DFT results

crystal	space group	system	method	remark	result
4H-SiC	-	oxygen-oxygen pair (OC–OC)	r2SCAN	-	binding energy (positive if they attract) (O_C(+1) + O_C(+1) → O_C–O_C(+2)) 1.27 eV; binding energy (positive if they attract) (O_C(0) + O_C(0) → O_C–O_C(0)) 1.32 eV
bixbyite In2O3	Ia-3	Hf on In's site next to a vacancy of In	PBE0	Hf_In–v_In(+2) can rearrange into a lower defect; the host may rearrange around Hf_In–v_In(+2); the host may rearrange around v_In(+1)	binding energy (positive if they attract) (Hf_In(+1) + v_In(+1) → Hf_In–v_In(+2)) 0.20 eV
wurtzite GaN	-	boron-tin pair (BGa–SnGa)	r2SCAN	-	binding energy (positive if they attract) (B_Ga(0) + Sn_Ga(+1) → B_Ga–Sn_Ga(+1)) 0.11 eV
α-quartz SiO2	P3221, #154	carbon-nitrogen pair (CSi–NO)	HSE06	-	binding energy (positive if they attract) (C_Si(0) + N_O(0) → C_Si–N_O(0)) 0.84 eV; binding energy (positive if they attract) (C_Si(0) + N_O(-1) → C_Si–N_O(-1)) 0.63 eV